- NbAu2 (P6/mmm), lead-on-gold substitution (Pb(Au)), substitution level 1/18: r²SCAN+rVV10 density of states within about 0.4 eV of the Fermi energy 0.569 states/eV per atom